Simulation summary

When a C atom (bonded to 3 H and N; C-N 1.48 Å) of intact adsorbed Hf(NEtMe)4 on α-cristobalite SiO2(101) with 4.9 F per nm² (coverage 0.61 per nm²) is calculated with HSE06 ΔSCF on r²SCAN+rVV10 geometries (remark: its lab check passed, but had no case like this), the C 1s BE (vs. E_vac of the adsorbate-free surface, one-point calibration to experiment) is 291.67 eV.
When a C atom (bonded to 3 H and C) of intact adsorbed acetic acid on bare a-Al2O3 surface (adsorbed at a surface density of 0.90 × 10¹⁴ per cm²) is calculated with r²SCAN ΔSCF on r²SCAN+rVV10 geometries (remark: one small patch, and a learned potential made the glass; at best metastable, as a reacted form is lower), the C 1s BE (vs. E_vac of the adsorbate-free surface, one-point calibration to experiment) is 291.95 eV.
We ran PBEsol ΔSCF on r²SCAN+rVV10 geometries on a C atom (bonded to 3 H and Pt; C-Pt 2.03 Å; one of 2 alike) of intact adsorbed Pt(MeCp)Me3 on bare β-Si3N4(0001) (coverage 0.67 per nm²) (remark: its lab check passed, but had no case like this; the surface is metastable, as it has a lower form; partly dissociated, with a bond stretched by over 18%; at best metastable, as a reacted form is lower) and found that its C 1s BE (vs. E_vac of the adsorbate-free surface, one-point calibration to experiment) is 289.39 eV.
When a C atom (in a molecule with no bond to the surface; bonded to 3 H and O) of intact adsorbed SiMe3(OMe) on Ru(0001)-p(2×2)-O (θ = 1/4, hcp sites) (adsorbed at a surface density of 0.99 × 10¹⁴ per cm²) is calculated with r²SCAN ΔSCF on r²SCAN+rVV10 geometries (remark: its lab check passed, but had no case like this), the binding energy of the C 1s photoemission line (zero at the Fermi level, calibrated using one measured line) is 286.14 eV.
When a C atom (in C11H24N3Zr; bonded to 3 H and N; one of 5 alike) of reacted ZrCp(NMe2)3 (turned into C11H24N3Zr (with H from the slab, on Hf and O)) on surface-hydroxylated m-HfO2(001) (7.6 OH_br/nm²) (adsorbed at a surface density of 0.95 × 10¹⁴ per cm²) is calculated with HSE06 ΔSCF on r²SCAN+rVV10 geometries (remark: its lab check passed, but had no case like this; other products may be lower), the C 1s BE (vs. E_vac of the adsorbate-free surface, one-point calibration to experiment) is 290.79 eV.